Computed values

compound & system & method & remark & packing density with the lower energy per molecule (3.23 vs. 4.84) [molecules/nm²] \\
\hline
bare Cu2O(111) surface & ordered monolayer of the carboxylic acid C5H10O2 (R-COOH → RCOO* + H*, R = butyl, H* on a surface anion) & rev-vdW-DF2 & this kind of calculation missed its lab check; a non-stoichiometric surface may be more stable; at one density or more, not every molecule is bonded to the surface; at one density or more, protons moved, so the layer isn't quite the equation's product; at one density or more, includes a rearrangement of the surface & 3.23 \\